Simulation summary

Formula & Space group & Method & Reflectance (λ = 450 nm) [%] & Reflectance (λ = 550 nm) [%] & Reflectance (λ = 633 nm) [%] & Reflectance (λ = 650 nm) [%] \\
\hline
Pu2Os3Si & R-3m & r2SCAN & 54 & 60 & 64 & 64 \\
Mg₃SnZn₂ & P4/mmm & r2SCAN & 80 & 72 & 77 & 80 \\
InNb₃Ta & C2/m & r2SCAN & 53 & 58 & 59 & 60 \\
Pd₈PtSb₂ & C2/m & r2SCAN & 56 & 58 & 61 & 62 \\
La₆S₅ & C2/m & r2SCAN+rVV10 & 22 & 41 & 55 & 57 \\
Mo₆Nb₅Ta & Immm & r2SCAN & 56 & 53 & 57 & 58 \\
CuPt₆Y & P4/mmm & r2SCAN & 61 & 58 & 58 & 58 \\
Pt12Ga3Sb & P4/mmm & r2SCAN & 62 & 61 & 62 & 62 \\